First-principles data

| Crystal | Symmetry | Case | Functional | Result |
|---|---|---|---|---|
| orthorhombic ordered Hf<sub>0.5</sub>Zr<sub>0.5</sub>O<sub>2</sub> | Cmmm | point defect Ge<sub>Zr</sub> | hybrid DFT (HSE06) | ZPL position for electron capture by a center of charge +1 4.81 eV; relaxation energy E<sub>rel</sub> (electron capture, initial charge +1) 1.52 eV; mean phonon energy E<sub>ph</sub> for capture of an electron by the +1 charge state 50 meV; lower-bound estimate of the Huang–Rhys parameter S for electron trapping in charge state +1 30.3; classical activation energy for non-radiative electron capture by a centre of charge +1 1.77 eV; luminescence band maximum for radiative capture of an electron by the defect with charge +1 3.29 eV |
| alpha-As<sub>2</sub>Se<sub>3</sub> | - | point defect Ru<sub>i</sub> | r2SCAN+rVV10 with HSE06 band edges | (+2/+1) defect level above the top of the valence band 0.85 eV; (+2/+1) defect level below the bottom of the conduction band 1.15 eV; (-1/-2) defect level above the top of the valence band 1.30 eV; (-1/-2) defect level below the bottom of the conduction band 0.70 eV |